Computed values

compound	symmetry	method	remark	energy of mixing ΔE$_{mix}$ (reference states: K$_2$OsO$_2$Cl$_4$ and K$_2$OsO$_2$Br$_4$, both in space group I4/mmm) [meV atom⁻¹]
K$_2$OsO$_2$Br$_3$Cl	Fmm2, no. 42	LDA	doubtful: the cell and its end members may not have kept one structure	2.834